Q: What does r2SCAN+rVV10 give for Mn2Cu5Ni5 (space group Pmm2, No. 25) (1/1 SL) (remark: not the ground state)?
A: The magnetization M is 0.8 μ_B/atom.

Q: What does DFT-PBEsol give for Ta2Rh2CuAu (space group P4mm) (2 + 2 superlattice)?
A: The ΔHf is -0.3 eV per atom.

Q: What does r2SCAN+rVV10 give for Pd2NiPtSi2 (space group P21/m, No. 11) (2/2 SL)?
A: The ΔHf is -0.7 eV per atom.

Task: estimate the MS-B86bl result for CrFePt6 (space group P4/mmm, No. 123) (1/1 SL).
Answer: mean atomic volume 14 Å³ per atom

Task: estimate the rVV10 result for a nanosheet of Te2Se (parallel bilayer, Te-on-Te stacking) (remark: doubtful: a label or description may not fit the structure that was computed).
Answer: VBM depth below vacuum 5.9 eV

Task: estimate the DFT-PBEsol result for VRu3 (space group Pm-3m, No. 221).
Answer: theoretical band gap Eg 0.0 eV

Task: estimate the PET-OMat-S (machine-learned potential) result for ZrNbC (space group P-3m1, No. 164) (4/4 SL).
Answer: ΔHf -0.5 eV per atom

Task: estimate the DFT-PBEsol result for W2IrPt (space group P2/m, No. 10) (2/2 SL).
Answer: D(E) averaged from about 0.4 eV below to about 0.4 eV above EF 0.511 states/eV per atom